PtTeSe [P3m1], (0001) surface
functional: r2SCAN+D4
γ_surf: 0.24 J/m²

BiCaSe4Y [Pnma, orthorhombic]
functional: r2SCAN+rVV10
ΔHf: -1.59 eV atom⁻¹

Ba24Cr7WO48 [Cm]
functional: r2SCAN
V/N: 20.3 A^3/atom

BiCaLaO6Sr(111) [Pc, monoclinic]
functional: r2SCAN
γ_surf: 1.10 J/m²

IrMgO6Sr3 [R-3c, rhombohedral]
functional: r2SCAN (on a learned potential's structures, which DFT didn't relax again where its forces were small, with any size correction from that potential's own relaxations)
oxygen vacancy migration energy for three-dimensional diffusion: 1.79 eV

Ce6O12Y [R-3, rhombohedral]
functional: r2SCAN
remark: the magnetic order is undecided
total magnetic moment per atom: 0.16 μB per atom

Co15Ho2Mn2 [R-3m, rhombohedral]
functional: r2SCAN
remark: 4f moments left out
total magnetic moment per atom: 1.65 μB per atom

CrRhTi2(001) [P4/mmm, tetragonal]
functional: r2SCAN
γ_surf: 2.37 J/m²